We ran MACE-MPA-0 (machine-learned potential) on PtNiSi [I-4m2] and found that its ΔEf is -0.61 eV/atom. We ran r2SCAN on TiPtS2Se2 [P2/m] (remark: doubtful: it includes the strain energy of another functional's geometry) and found that its ΔEf is -0.84 eV/atom. When EuPr4ZnTl2 [I4/mcm] is calculated with PBE+U, the ΔEf is -0.23 eV/atom. When Sn4GeSi3 [Pmm2] is calculated with r2SCAN, the ΔEf is 0.13 eV/atom. When HfZr2Se6 [I4/mmm] is calculated with MACE-MPA-0 (machine-learned potential), the ΔEf is -1.03 eV/atom. We ran PBEsol+D3(BJ) on In6AsSb5 [P3m1] and found that its ΔEf is -0.02 eV/atom. We ran vdW-DF-C09 on InSb3S6 [R3m] and found that its ΔEf is -0.52 eV/atom. We ran PET-OMAD-S+D3(BJ) (machine-learned potential) on Sc2SeTe2 [R3m] and found that its ΔEf is -1.34 eV/atom.